DFT results

GGA-PBEsol run on Mg2Hg2OF6 (space group Pmmn) finished: ρ = 6.832 g/cm3, mean distance to the closest neighbouring atom = 2.041 angstrom, cell parameter a = 6.657 angstrom, length of lattice vector b = 7.609 angstrom, lattice constant c = 5.564 angstrom, average distance from the Hg site to its 7 nearest neighbors = 2.425 angstrom
GGA-PBEsol run on Cd2InVO6 (space group C2/m), -1% uniaxial strain along [001] finished: cell parameter a = 9.357 angstrom, length of lattice vector b = 5.587 angstrom, lattice constant c = 5.351 angstrom, ρ = 6.962 g/cm3, mean distance to the closest neighbouring atom = 1.961 angstrom, minimum first-shell coordination distance d_min of In = 2.129 angstrom
GGA-PBE run on Cd2GeO6Sn (space group R3) finished: cell parameter a = 5.464 angstrom, lattice constant c = 13.65 angstrom, ρ = 7.226 g/cm3, mean distance to the closest neighbouring atom = 2.010 angstrom, minimum first-shell coordination distance d_min of Sn = 2.073 angstrom, d_max from Sn to its first coordination shell = 2.119 angstrom
PET-MAD-S 1.6 (machine-learned potential) run on BaSrTi2O6 (space group Fm-3m), +3% biaxial strain in the (111) plane finished: average volume per atom = 13 Å3/atom
GGA-PBE run on TiHfNb3Ru5 (space group Pm) finished: ρ = 10.54 g/cm3, mean distance to the closest neighbouring atom = 2.674 angstrom, cell parameter a = 7.005 angstrom, length of lattice vector b = 3.122 angstrom, lattice constant c = 7.289 angstrom, β (conventional cell) = 92.81 degrees
GGA-PBE run on VSi2 (space group I4/mmm) (remark: doubtful: it includes the strain energy of another functional's geometry) finished: energy per atom referenced to the P6422 structure = 68.48 meV per atom
GGA-PBE run on hafnium zirconium nitride Hf5ZrN6 (space group P-6m2), under biaxial strain of -3.6% in the (11-20) plane, other dimensions fixed finished: mean distance to the closest neighbouring atom = 2.193 angstrom, minimum first-shell coordination distance d_min of Zr = 2.214 angstrom, d_max from Zr to its first coordination shell = 2.247 angstrom
DFT-LDA run on hafnium platinum selenide HfPtSe4 (space group C2/m), -1.6% equibiaxial strain in (100) finished: theoretical VBM–CBM gap = 0.0 eV
r2SCAN+D4 run on F6PRb (space group R-3) finished: average volume per atom = 14 Å3/atom
PET-MAD-S 1.6 (machine-learned potential) run on AlAs2Ga5N4 (space group P3m1) finished: average volume per atom = 15 Å3/atom
PET-OMat-S (machine-learned potential) run on Gd-Hg-Pb compound GdHgPb (space group P6_3/mmc) finished: lowest zone-centre optic mode frequency (negative when imaginary) = -40.50 1/cm
HSE06@PBE run on MoS2Se2W, sheet finished: electron affinity χ = 3.6 eV
GGA-PBEsol run on Cd3STe5Zn3 (space group Cm) finished: minimum first-shell coordination distance d_min of S = 2.451 angstrom, d_max from S to its first coordination shell = 2.550 angstrom
GGA-PBE run on AgAlSSe (space group R3m), -1.5% equibiaxial strain in (0001) (remark: without LO-TO splitting) finished: highest optical phonon frequency at Γ = 517 1/cm
PBE+U run on Ag2FeO2F (space group C2/m) finished: average volume per atom = 13 Å3/atom
GGA-PBEsol run on AsEuISr (space group R3m), +4.5% shear deformation between [1-100] and [0001] finished: largest local spin magnetic moment μ_spin = 6.600 μ_B, strain-induced change in total energy = 5.286 meV per atom, shear stress component = 1.184 GPa
GW (G₀W₀@PBE) run on WO3 (space group Pm-3m) finished: theoretical minimum direct energy gap = 2.229 eV [experimental value: WO3 (P21/c): smallest direct gap = 3.5 eV (direct optical gap, photoelectrochemical)]
DFT-LDA run on Heusler FeRu2Sn finished: net magnetization = 1.0 μ_B/atom [experimental value: saturation moment per atom = 0.825 μB (Heusler, 77 K, in a field of 7 kOe)]
GGA-PBEsol run on thallium cesium scandium fluoride Tl2CsScF6 (space group I4/m) finished: E_f = -2.8 eV/atom
DFT-LDA run on CO6Si2 (space group C2) finished: theoretical minimum direct energy gap = 7.511 eV
PBE+U run on europium cobalt oxide EuCoO2 (space group Pbam) finished: E_f = -2.1 eV/atom
GW (G₀W₀@PBE) run on orthorhombic perovskite BaO3Ti, -0.75% equibiaxial strain in (010) finished: theoretical VBM–CBM gap = 3.6 eV [experimental value: unstrained BaO3Ti (tetragonal, P4mm): band gap = 3.2 eV]
GGA-PBEsol run on hafnium zirconium titanium selenide HfZr2TiSe8 (space group R3m), at 4 gigapascals finished: average DOS within approximately ±0.4 eV of the Fermi level = 0.412 states/eV per atom
GGA-PBE run on yttrium aluminum oxide YAlO3 (space group R-3c), +3.38% shear deformation between [0001] and [1-100] finished: strain-induced change in total energy = 4.034 meV per atom, shear stress component = 3.636 GPa